DFT results

At the DFT (PBEsol) level, HfWO₅ in I4mm (remark: doubtful) shows a hole eff. mass (directional harmonic avg.) of 1.552 m0.
According to DFT (PBEsol), ordered Ba₀.₅Sr₀.₅HfO₃ in Pmm2 (at 3 GPa) (remark: doubtful) has a hole eff. mass (directional harmonic avg.) of 1.199 m0.
At the r2SCAN meta-GGA level, a sheet of GeS (-1.2% biaxial strain in its plane) shows a hole eff. mass (directional harmonic avg.) of 0.622 m0, an energy relative to the unstrained structure of 2.270 meV per atom and a mean normal membrane stress (tension positive) of -0.682 N/m.
According to DFT (PBE), CdF₂ in P4₂/mnm (-2.4% biaxial strain in the (001) plane) (remark: doubtful) has a hole eff. mass (directional harmonic avg.) of 1.496 m0.
According to DFT-LDA, Ba₂CaWO₆ in I4/m (-3% biaxial strain in the (110) plane) (remark: doubtful) has a hole eff. mass (directional harmonic avg.) of 2.684 m0.
According to DFT-LDA, InGa2AlO6 in Cm (+1% uniaxial strain along [010]) has a hole eff. mass (directional harmonic avg.) of 2.901 m0.
According to GLLB-SC, ordered Cd₀.₅Zn₀.₅S in P3m1 has a hole eff. mass (directional harmonic avg.) of 0.527 m0.
According to DFT (PBE), ordered CsPbBr₁.₅I₁.₅ in Pmmm has a hole eff. mass (directional harmonic avg.) of 0.121 m0.
According to rSCAN, Ge₂As₂Te₅ in P3̄m1 (remark: doubtful: the gap is so narrow that the bands may be inverted) has a hole eff. mass (directional harmonic avg.) of 0.060 m0.
At the DFT (PBE) level, ordered Hf₀.₂₅Ti₀.₇₅O₂ in Cm (-1.5% biaxial strain in the (100) plane, other dimensions held) (remark: doubtful) shows a hole eff. mass (directional harmonic avg.) of 4.610 m0 and an energy relative to the unstrained structure of 7.708 meV per atom.
According to DFT-LDA, Sn3Si3N8 in R3 has a hole eff. mass (directional harmonic avg.) of 1.687 m0.
According to DFT (PBEsol), Ga₃PAs₂ in I4̄m2 (on the lattice of Al3PAs2) has a hole eff. mass (directional harmonic avg.) of 0.110 m0.
At the PBE+D3(BJ) level, ordered CdS₀.₇₅Se₀.₂₅ in P3m1 shows a hole eff. mass (directional harmonic avg.) of 0.321 m0.
According to DFT (PBE), KYS2 in R-3m has a hole eff. mass (directional harmonic avg.) of 0.580 m0.
According to r2SCAN meta-GGA, melilite-type Sr₂MgGe₂O₇ (+1% uniaxial strain along [001]) (remark: doubtful) has a hole eff. mass (directional harmonic avg.) of 6.197 m0.
At the DFT (PBEsol) level, ordered Al₀.₂₅Ga₀.₇₅N in P3m1 shows a hole eff. mass (directional harmonic avg.) of 0.530 m0.
According to DFT (PBEsol), Cd₃MnSe₄ in Pmm2 has a hole eff. mass (directional harmonic avg.) of 0.257 m0 and a largest single-site spin moment (m_max) of 4.028 μB.
At the PBE+D3 level, alpha-NaAlO₂ (+2.4% biaxial strain in the (0001) plane) shows a hole eff. mass (directional harmonic avg.) of 2.093 m0, an energy relative to the unstrained structure of 12.91 meV per atom and a mean in-plane stress σ∥ (positive = tensile) of 8.625 GPa.
At the DFT-LDA level, NaF in Pm3̄m shows a hole eff. mass (directional harmonic avg.) of 2.320 m0.
According to PBE+D3(BJ), ordered Sn₀.₅Si₀.₅S₀.₅Se₁.₅ in P3m1 has a hole eff. mass (directional harmonic avg.) of 0.547 m0.
According to DFT-LDA, ZnSnO3 in R3c (remark: doubtful) has a hole eff. mass (directional harmonic avg.) of 2.446 m0.
At the DFT-LDA level, tetragonal BiOBr in P4/nmm shows a hole eff. mass (directional harmonic avg.) of 0.898 m0.
At the LDA+U level, ordered Ta₀.₅Nb₀.₅VO₅ in Amm2 (+3% biaxial strain in the (001) plane, other dimensions held) (remark: doubtful) shows a hole eff. mass (directional harmonic avg.) of 2.246 m0.
At the TASK level, cubic SrTiO3 in Pm-3m (remark: doubtful) shows a hole eff. mass (directional harmonic avg.) of 0.990 m0.
At the DFT (PBE) level, Ge₃N₄ in P31c (-1.6% biaxial strain in the (0001) plane) (remark: doubtful) shows a hole eff. mass (directional harmonic avg.) of 1.469 m0 and an energy relative to the unstrained structure of 7.228 meV per atom.
At the r2SCAN meta-GGA level, ordered Ba₀.₅Sr₀.₅ZrO₃ in Amm2 shows a hole eff. mass (directional harmonic avg.) of 1.289 m0.
At the r2SCAN meta-GGA level, ScGe2SbTe5 in P3m1 (+0.75% biaxial strain in the (0001) plane) shows a hole eff. mass (directional harmonic avg.) of 0.086 m0.
According to DFT-LDA, ordered Sn₀.₅Ge₀.₅S in Pmn2₁ (on the lattice of SnGeSe2) has a hole eff. mass (directional harmonic avg.) of 0.433 m0.
According to TPSS, YLuSi₂O₇ in C2 (+1.6% uniaxial strain along [001]) has a hole eff. mass (directional harmonic avg.) of 2.660 m0, an energy relative to the unstrained structure of 0.169 meV per atom and a uniaxial normal stress (compression negative) of 2.029 GPa.
According to DFT-LDA, InGa3Se3S in P3m1 (+1.5% uniaxial strain along [0001]) has a hole eff. mass (directional harmonic avg.) of 0.241 m0, an energy relative to the unstrained structure of 0.400 meV per atom and a uniaxial normal stress (compression negative) of 0.458 GPa.
According to LAK, a two-dimensional (2D) nanosheet of InAlO₃ (on the lattice of GaAlO3) (remark: doubtful) has a hole eff. mass (directional harmonic avg.) of 6.191 m0.
At the DFT (PBEsol) level, kyanite (Al₂SiO₅) in P1̄ (+1.5% uniaxial strain along [001]) shows a hole eff. mass (directional harmonic avg.) of 2.365 m0, an energy relative to the unstrained structure of 1.782 meV per atom and a uniaxial normal stress (compression negative) of 4.396 GPa.